First-principles data

Calculations on gaseous W(NO)⁺ (quintet, cation of: nitrosyltungsten) with ωB97M-V//ωB97X-D3(BJ) (remark: the singlet is spin-contaminated, so the true gap may differ much; a ground state's spin is unsure) yield an electronic energy of the singlet relative to the quintet of 0.35 eV. With r2SCAN-D4//ωB97X-D3(BJ), we obtain for gaseous IrBr2⁺ (quintet, cation of: iridium dibromide) (remark: the singlet is spin-contaminated, so the true gap may differ much; a ground state's spin is unsure) an electronic energy of the singlet relative to the quintet of 0.36 eV. Calculations on gaseous RuCl2(OH)⁻ (quintet, anion of: dichloro(hydroxo)ruthenium) with PBE0-D3(BJ)//ωB97X-D3(BJ) (remark: the singlet is spin-contaminated, so the true gap may differ much) yield an electronic energy of the singlet relative to the quintet of 0.56 eV. Calculations on gaseous MoSCl⁻ (quintet, anion of: chlorosulfidomolybdenum) with B2GP-PLYP-D3(BJ)//ωB97X-D3(BJ) (remark: the singlet is spin-contaminated, so the true gap may differ much) yield an electronic energy of the singlet relative to the quintet of 0.47 eV. Calculations on gaseous MoEt⁻ (quintet, anion of: ethylmolybdenum) with PBE0-D3(BJ)//ωB97X-D3(BJ) (remark: the singlet is spin-contaminated, so the true gap may differ much) yield an electronic energy of the singlet relative to the quintet of 0.80 eV. With r2SCAN-D4//ωB97X-D3(BJ), we obtain for gaseous NbMe2⁻ (quintet, anion of: dimethylniobium) (remark: the singlet is spin-contaminated, so the true gap may differ much; a ground state's spin is unsure) an electronic energy of the singlet relative to the quintet of 0.45 eV. With ωB97M-V//ωB97X-D3(BJ), we obtain for gaseous MoMeF2⁻ (quintet, anion of: difluoro(methyl)molybdenum) (remark: the singlet is spin-contaminated, so the true gap may differ much) an electronic energy of the singlet relative to the quintet of 0.52 eV. With r2SCAN-D4//ωB97X-D3(BJ), we obtain for gaseous RhS⁺ (quintet, cation of: rhodium monosulfide) (remark: the singlet is spin-contaminated, so the true gap may differ much) an electronic energy of the singlet relative to the quintet of 0.48 eV. Calculations on gaseous CoS⁺ (quintet, cation of: cobalt monosulfide) with PBE0-D3(BJ)//ωB97X-D3(BJ) (remark: the singlet is spin-contaminated, so the true gap may differ much) yield an electronic energy of the singlet relative to the quintet of 0.58 eV. With r2SCAN-D4//ωB97X-D3(BJ), we obtain for gaseous Ru(NMe2)⁺ (quintet, cation of: (dimethylamido)ruthenium) (remark: the singlet is spin-contaminated, so the true gap may differ much; a ground state's spin is unsure) an electronic energy of the singlet relative to the quintet of 0.24 eV. Calculations on gaseous RuH2F⁺ (quintet, rearranged, cation of: fluorodihydridoruthenium) with B2GP-PLYP-D3(BJ)//ωB97X-D3(BJ) (remark: the singlet is spin-contaminated, so the true gap may differ much) yield an electronic energy of the singlet relative to the quintet of 0.78 eV. Calculations on gaseous RuHF (name: fluorohydridoruthenium) with r2SCAN-D4//ωB97X-D3(BJ) (remark: the singlet is spin-contaminated, so the true gap may differ much; a ground state's spin is unsure) yield an electronic energy of the singlet relative to the quintet of 0.55 eV.